Formula  Space group  experiment  Functional  Result
HgCd(SCN)4  I-4, No. 82  refractive index 1.7489 (single crystal, at 656.3 nm, along c, 293 K)  r2SCAN, of the electrons alone, at long wavelengths  n 1.851; optical birefringence 0.209
BaSr4Au2O8  I4/mmm, No. 139  -  r²SCAN  conduction-band density of states effective mass 0.60 m0; effective electron mass mn* in the direction of lowest mass 0.43 m0; heaviest principal electron mass 1.24 m0; splitting between the lowest and next conduction bands at the conduction band minimum 1.45 eV; density of states effective mass of holes mdh 1.75 m0; hole effective mass in the lightest direction 1.35 m0